DFT results

Crystal  Space group  Case  Functional  Remark  Result
WAlC2  P3m1  Si substituting for C (next to 1 Al and 3 W), 1 in 18  r²SCAN  -  substitution energy E_sub 1.42 eV
Ta2NbWRu2 (100) surface  Cmmm, no. 65  8.9 Å film  GGA-PBEsol  -  calculated bandgap energy 0.00 eV
Sc2AsSb  P63/mmc  -  r²SCAN+SOC  doubtful  D(E) averaged from about 0.4 eV below to about 0.4 eV above E_F 0.202 states/eV per atom
Zr3Ni8Al  Cm  neutral Zr vacancy (next to 3 Al, 12 Ni and 1 Zr), 36-atom cell  r²SCAN+rVV10  -  D(E) averaged from about 0.4 eV below to about 0.4 eV above E_F 0.750 states/eV per atom
CaCu2S2 (11-20) surface  P-3m1, no. 164  15.4 Å film  HSE  -  conduction band minimum below the vacuum level 2.36 eV
TiFe7  Im-3m, no. 229  -  PBEsol+DMFT  -  largest lasting magnetic moment of any d shell in the paramagnetic regime 2.000 Bohr magnetons; maximum instantaneous local moment of a d shell 2.448 Bohr magnetons
Ti3Zn3N  Fd-3m  B substituting for N, 1 in 4  SevenNet-l3i5 (machine-learned potential)  -  substitution energy E_sub 2.86 eV
LaCuS2  P21/c  I substituting for S (3-fold site), 1 in 16  r²SCAN  -  substitution energy E_sub 1.95 eV
Li9BiSb2  Immm, no. 71  -  TASK  -  calculated bandgap energy 1.88 eV
TlCdSbBr6 (11-20) surface  P312, no. 149  10.7 Å film  r²SCAN+rVV10  -  IP 6.78 eV
chalcopyrite AgInS2  I-42d  Lu substituting for Ag, 25% Lu  LDA  doubtful  total magnetization of the cell 0.000 Bohr magnetons
SnGe5  P6_3mc, no. 186  neutral vacant germanium site (site 4 of 5), 48-atom cell, Ge-rich  r²SCAN  doubtful  defect formation enthalpy ΔH_f 1.49 eV